We ran r2SCAN+rVV10 on substrate-free 1L 2H-WSe<sub>2</sub> with one Sn adatom (remark: such values missed their lab check) and found that its (+/2+) CTL above the VBM is -0.44 eV, its (+/2+) CTL below the CBM is 2.15 eV, its (+2/+1) transition level referenced to vacuum is -5.79 eV, its (0/+) CTL above the VBM is 0.51 eV, its (0/+) CTL below the CBM is 1.19 eV and its (+1/0) transition level referenced to vacuum is -4.84 eV.
We ran r2SCAN+rVV10 on cubic zinc-blende AlN with 8.33% of the cations substituted by B (zero pressure, one Al<sub>44</sub>B<sub>4</sub>N<sub>48</sub> SQS) (remark: not checked against measurements) and found that its ΔE vs. wurtzite (B4) is 39.5 meV per formula unit.
We ran LAK on r2SCAN geometries on an O atom (bonded to 4 In; 3.57 Å from the defect) at an O vacancy (charge +2; the missing O was bonded to 4 In; nearest metals In at 1.9 Å, In at 2.3 Å, In at 2.6 Å, In at 2.8 Å and In at 3.0 Å) in amorphous In<sub>2</sub>O<sub>3</sub> (remark: such values missed their lab check; a learned potential made the glass) and found that its ¹⁷O C_Q is 2.26 MHz.
When interstitial Ti in B-Nb2O5 (space group C2/c) (in the growth that favours it most, with chemical potentials relative to the elements of -3.62 eV for Ti) is calculated with r2SCAN with HSE06 band edges (remark: a lower state may be missing; not checked against measurements), the formation energy at the VBM for charge state +4 is -12.52 eV and the E<sub>form</sub> (E<sub>F</sub> at midgap) is -4.40 eV.
We ran HISS on near-interface W_Ga with added H in a-SiO<sub>2</sub>/a-InGaZnO<sub>4</sub> (model 2) (2.5 Å deep in a-InGaZnO<sub>4</sub>, measured from interface 1) (remark: one site in one model; one charge is only metastable; the glass itself may hold the carrier; the passivant doesn't stay bonded at the defect; includes a wider rearrangement of the stack; its depth differs with its charge; the same calculation in HSE06 missed its lab check) and found that its thermodynamic charge-state transition energy (+1/0) measured from the valence band top of amorphous InGaZnO<sub>4</sub> is 4.06 eV.
When a Ga atom (bonded to 4 O; 3.20 Å from the defect) at an O vacancy (charge +2; the missing O was bonded to 3 Ga and 1 Zn; nearest metals Ga at 2.1 Å, Ga at 2.3 Å, Ga at 2.8 Å, Zn at 2.9 Å and Ga at 3.1 Å) in non-crystalline Ga-Zn oxide of metal composition Ga:Zn = 5:1 is calculated with HSE06 on r2SCAN geometries (remark: such values missed their lab check; a learned potential made the glass; includes a lasting rearrangement of the glass), the C_Q(⁷¹Ga) is -11.8 MHz.
We ran hybrid DFT (HSE06) on the F_O defect in a-Ga-Zn-O (Ga/Zn = 1/5) (replacing O that was bonded to Zn at 1.90, 1.95, 1.99 and 2.06 Å, Fermi energy at the conduction band edge, with respect to ½F<sub>2</sub> and ½O<sub>2</sub>) (remark: a learned potential made the glass; not checked against measurements; one site in one model) and found that its energy required to form the defect in charge state +1 is -0.29 eV.
We ran HSE06 on r2SCAN geometries on an O atom (bonded to 1 In and 3 Zn; to 1 In and 2 Zn without the defect; 2.60 Å from the defect) at interstitial H (charge -1; as H on metal; nearest metals Zn at 1.8 Å, Ga at 1.8 Å, In at 2.1 Å, In at 2.7 Å and Zn at 3.1 Å) in amorphous InGaZnO4 (remark: such values missed their lab check; a learned potential made the glass; usually not the lowest form at this charge) and found that its ¹⁷O C_Q is -3.77 MHz.